Computed values

r2SCAN predicts that S hopping between interstitial positions in vanadium silicide (VSi2) (P6222) (3D diffusion, highest saddle, S kicking Si out of its site, S next to 2 V and 3 Si atoms) (remark: rough, from a coarse k-mesh) has a relaxation volume ΔV_rel of 23.6 Å³.

transition-state theory on RPBE with r²SCAN+rVV10's prefactor gives a single Zn adatom at a type-A step edge (square microfacet) of Cu(111) (remark: the same calculation in r2SCAN+rVV10 missed its lab check on barriers; the prefactor is assumed, and may be tenfold off) an interlayer mass-transport rate per path, exchange mechanism, downward, at 25 °C of 700000 s⁻¹, an interlayer mass-transport rate per path, exchange mechanism, downward, at 100 °C of 1.3e+07 s⁻¹, an interlayer mass-transport rate per path, exchange mechanism, downward, at 250 °C of 3.8e+08 s⁻¹ and an interlayer mass-transport rate per path, exchange mechanism, downward, at 400 °C of 2.4e+09 s⁻¹.